Relaxed structures from a DFT study of the reaction C4H9S* → C4H8 + S* + H* at a full inhibitor layer of butanethiol (bound by BuSH → C4H9S* + H*; 0.8 per nm²) on bare amorphous HfO2

They can include metastable forms and reference structures, such as a clean host or a free molecule. Learned potentials proposed many of the starting structures, and made any amorphous part.

A slab (C4H16Hf28O59S), relaxed in r2SCAN+rVV10 with the first 49 atoms held:
108
Lattice="11.0452 0 0 -0.3012 10.8186 0 0 0 30" pbc="T T F"
H 3.936 6.808 6
O 4.147 7.473 6.655
H 0.503 1.544 7.021
H 2.618 3.776 7.005
O 1.034 0.885 7.479
O 1.971 3.436 7.627
H 6.892 8.544 7.691
O 1.544 9.102 7.87
O 9.528 8.735 8.066
Hf 3.057 7.979 8.209
H 4.377 10.627 8.22
O 2.018 6.307 8.3
O 4.565 9.685 8.312
O 6.901 8.257 8.61
Hf -0.088 9.996 8.559
O 10.165 4.413 8.75
Hf 2.333 1.742 8.914
O 4.261 1.958 8.916
Hf 1.026 4.792 8.981
H 6.879 6.044 8.958
O 9.872 0.572 9.287
O 6.962 5.309 9.578
O 7.571 2.533 9.751
Hf 8.725 8.243 9.782
O 1.72 0.124 9.932
Hf 5.617 9.168 10.042
O 1.548 3.061 10.13
Hf 8.717 4.309 10.109
O 3.958 7.954 10.117
Hf 5.618 2.347 10.356
O 9.403 6.454 10.389
O 10.53 9.066 10.431
O 5.564 0.263 10.567
Hf 8.797 1.012 10.78
O 7.66 9.826 10.836
O 0.983 5.385 10.872
O 5.046 4.194 10.951
O 6.887 7.56 10.973
O 9.74 2.813 11.216
Hf 6.206 5.764 11.69
O 1.466 8.172 11.661
Hf 0.733 10.249 11.7
Hf -0.152 6.857 11.828
Hf 0.517 3.438 11.92
O 7.726 4.499 11.956
O 4.279 2.079 12.061
O 6.846 1.814 12.203
Hf 3.387 7.977 12.179
O 5.192 9.052 12.168
O 9.948 0.194 12.283
O 4.164 6.131 12.33
O 1.002 1.497 12.376
O 2.813 10.182 12.55
Hf 5.136 0.293 12.649
O 10.314 5.052 12.605
Hf 3.998 3.959 12.739
O 9.409 8.089 12.825
Hf 7.383 8.716 12.752
O 2.029 4.13 13.163
O 6.765 6.886 13.417
Hf 7.459 3.114 13.624
O 5.757 4.419 13.642
O 6.667 10.446 13.585
O 0.463 9.938 13.72
O 0.469 6.853 13.95
Hf 10.749 1.046 14.023
O -0.064 3.129 14.175
O 3.057 8.128 14.261
O 8.754 1.66 14.398
O 4.421 0.275 14.53
O 3.796 2.92 14.571
Hf 10.394 5.162 14.596
O 8.402 4.709 14.676
Hf 10.261 8.552 14.792
Hf 2.278 10.075 14.768
O 7.92 8.666 14.933
Hf 1.907 3.277 15.023
O 1.547 1.25 15.123
O 6.301 2.46 15.18
Hf 7.58 6.523 15.203
Hf 7.667 10.769 15.269
O 3.461 5.324 15.414
O 9.684 10.451 15.425
Hf 2.094 6.803 15.509
O 9.57 6.78 15.66
Hf 5.091 4.199 15.766
O 0.941 4.939 15.827
O 0.99 8.655 15.806
Hf 5.007 1.152 16.249
O 6.308 5.677 16.357
O 6.659 0.181 16.697
O 3.145 10.56 16.701
O 4.541 2.872 17.135
H 5.486 7.98 17.311
H 2.97 9.889 17.388
H 7.978 8.173 17.619
S 2.616 7.567 17.815
H 4.37 5.907 18.118
C 5.304 7.84 18.384
C 4.139 6.88 18.556
C 7.78 8.225 18.698
H 6.768 6.325 18.803
H 5.023 8.827 18.769
H 7.604 9.278 18.93
C 6.579 7.368 19.073
H 8.691 7.906 19.206
H 3.925 6.717 19.615
H 6.436 7.39 20.158

A slab (H8Hf28O59S), relaxed in r2SCAN+rVV10 with the first 49 atoms held:
96
Lattice="11.0452 0 0 -0.3012 10.8186 0 0 0 30" pbc="T T F"
H 3.936 6.808 6
O 4.147 7.473 6.655
H 0.503 1.544 7.021
H 2.618 3.776 7.005
O 1.034 0.885 7.479
O 1.971 3.436 7.627
H 6.892 8.544 7.691
O 1.544 9.102 7.87
O 9.528 8.735 8.066
Hf 3.057 7.979 8.209
H 4.377 10.627 8.22
O 2.018 6.307 8.3
O 4.565 9.685 8.312
O 6.901 8.257 8.61
Hf -0.088 9.996 8.559
O 10.165 4.413 8.75
Hf 2.333 1.742 8.914
O 4.261 1.958 8.916
Hf 1.026 4.792 8.981
H 6.879 6.044 8.958
O 9.872 0.572 9.287
O 6.962 5.309 9.578
O 7.571 2.533 9.751
Hf 8.725 8.243 9.782
O 1.72 0.124 9.932
Hf 5.617 9.168 10.042
O 1.548 3.061 10.13
Hf 8.717 4.309 10.109
O 3.958 7.954 10.117
Hf 5.618 2.347 10.356
O 9.403 6.454 10.389
O 10.53 9.066 10.431
O 5.564 0.263 10.567
Hf 8.797 1.012 10.78
O 7.66 9.826 10.836
O 0.983 5.385 10.872
O 5.046 4.194 10.951
O 6.887 7.56 10.973
O 9.74 2.813 11.216
Hf 6.206 5.764 11.69
O 1.466 8.172 11.661
Hf 0.733 10.249 11.7
Hf -0.152 6.857 11.828
Hf 0.517 3.438 11.92
O 7.726 4.499 11.956
O 4.279 2.079 12.061
O 6.846 1.814 12.203
Hf 3.387 7.977 12.179
O 5.192 9.052 12.168
O 9.95 0.147 12.26
O 4.212 6.126 12.309
O 0.985 1.457 12.351
O 2.802 10.168 12.543
Hf 5.129 0.305 12.648
O 10.314 5.048 12.602
Hf 4.088 4.015 12.849
Hf 7.391 8.7 12.751
O 9.412 8.073 12.86
O 2.114 3.856 13.077
O 6.757 6.857 13.401
O 6.698 10.445 13.517
Hf 7.464 3.116 13.618
O 0.467 9.901 13.74
O 5.799 4.292 13.837
O 0.467 6.828 13.937
Hf 10.752 1.021 13.98
O -0.069 3.126 14.115
O 8.847 1.707 14.3
O 3.079 8.143 14.263
O 4.406 0.221 14.528
Hf 10.378 5.15 14.591
O 8.406 4.69 14.714
O 3.348 5.296 14.712
Hf 10.246 8.565 14.811
Hf 2.292 10.061 14.765
O 7.864 8.666 14.937
O 3.85 2.867 14.964
Hf 1.868 3.233 14.957
O 1.51 1.226 15.114
O 6.565 1.876 15.097
Hf 7.873 0.122 15.181
Hf 7.586 6.544 15.179
Hf 2.106 6.755 15.444
O 9.589 10.466 15.375
O 9.58 6.789 15.661
O 0.946 4.87 15.787
O 1.042 8.594 15.846
Hf 4.907 1.453 16.134
Hf 4.691 4.746 16.175
O 6.28 5.883 16.393
O 3.132 10.75 16.709
O 6.487 0.008 16.769
H 5.946 10.012 17.223
O 4.89 3.087 17.251
S 3.311 6.303 17.521
H 2.628 10.62 17.517
